Calculated properties

Within r2SCAN+rVV10, the reaction NH3(g) → NH2* + H* (dissociative adsorption) at two neighbouring top atoms (bare C and bare C) on otherwise H-covered 4H-SiC(0001̄) (0.98 nm² simulation cell) is found to have a transition-state interatomic distance of the N–C bond made in the reaction of 1.52 angstrom, a transition-state interatomic distance of the H–C bond made in the reaction of 1.72 angstrom, a R(N-H) in the transition-state geometry, bond broken of 1.21 angstrom and a lower bound on ν_imag at the transition state of 749 cm^-1.